Simulation summary

potassium fluoride (Fm-3m), ε_biax = -1.6% in the (111) plane | PBEsol+D3(BJ) | total energy per atom referenced to zero strain: 1.629 meV per atom | average in-plane stress (tensile positive): -0.883 GPa
ordered CaCuAs0.5Sb0.5 (P-6m2), ε_biax = -2.4% in the (10-10) plane | HSE06 hybrid DFT | total energy per atom referenced to zero strain: 10.16 meV per atom | average in-plane stress (tensile positive): -3.195 GPa
SnSi6C (Pm), -2.25% biaxial strain parallel to (100), zero out-of-plane strain | HSE06 hybrid DFT | total energy per atom referenced to zero strain: 15.63 meV per atom | average in-plane stress (tensile positive): -6.214 GPa
AgCu5 (P4/mmm), +1.5% uniaxial strain along [110], other dimensions held | PET-OMAD-S (machine-learned potential) | total energy per atom referenced to zero strain: 1.692 meV per atom | σ_uniaxial (tensile > 0): 2.889 GPa
ordered Mg0.2Cd0.4Hg0.4Te (R3m), ε_biax = +1% in the (0001) plane | r2SCAN meta-GGA | total energy per atom referenced to zero strain: 1.578 meV per atom | average in-plane stress (tensile positive): 0.710 GPa
Rb2LiAlF6 (rubidium lithium aluminum fluoride) (P-3m1), ε_biax = -1% in the (11-20) plane | PET-MAD-S 1.6 (machine-learned potential) | total energy per atom referenced to zero strain: 0.757 meV per atom | average in-plane stress (tensile positive): -0.832 GPa
cubic potassium tantalate, uniaxially strained by +1% along [111] | DFT-LDA | total energy per atom referenced to zero strain: 0.916 meV per atom | σ_uniaxial (tensile > 0): 2.602 GPa
CaCdCu4O6 (calcium cadmium copper oxide) (Pmm2), +3% biaxial strain parallel to (100), zero out-of-plane strain | PET-OMAD-S (machine-learned potential) | total energy per atom referenced to zero strain: 9.354 meV per atom | average in-plane stress (tensile positive): 3.986 GPa
intermetallic Zr8LiPdAg2 (I4/mmm), +3% shear, axes [100] and [001] | PET-OMat-S (machine-learned potential) | total energy per atom referenced to zero strain: 3.121 meV per atom | shear stress τ: 1.588 GPa
strontium orthogermanate (I4/mmm), ε_biax = -1% in the (001) plane | PET-MAD-S 1.6 (machine-learned potential) | total energy per atom referenced to zero strain: 1.875 meV per atom | average in-plane stress (tensile positive): -2.384 GPa
MgMoN2 (magnesium molybdenum nitride) (P63/mmc), uniaxially strained by -1% along [0001] | GGA-PBEsol | total energy per atom referenced to zero strain: 1.621 meV per atom | σ_uniaxial (tensile > 0): -5.199 GPa
B7NP6 (I-4m2), -3.6% uniaxial strain along [001] | r2SCAN meta-GGA | total energy per atom referenced to zero strain: 15.87 meV per atom | σ_uniaxial (tensile > 0): -12.75 GPa
Bi2Cu2O2SSe (P4mm), uniaxially strained by +2.4% along [001] | PBEsol+D3(BJ) | total energy per atom referenced to zero strain: 1.901 meV per atom | σ_uniaxial (tensile > 0): 1.717 GPa
cristobalite-type boron arsenate, ε_biax = +2.4% in the (110) plane | DFT-LDA | total energy per atom referenced to zero strain: 4.767 meV per atom | average in-plane stress (tensile positive): 2.930 GPa
TiSnO4 (titanium tin oxide) (I-4m2), +4.5% biaxial strain parallel to (001), zero out-of-plane strain | GGA-PBEsol | total energy per atom referenced to zero strain: 54.84 meV per atom | average in-plane stress (tensile positive): 13.85 GPa
LiCd2GaS4 (I-42m), -1.5% biaxial strain in the (001) plane | PET-OMat-S (machine-learned potential) | total energy per atom referenced to zero strain: 1.648 meV per atom | average in-plane stress (tensile positive): -0.761 GPa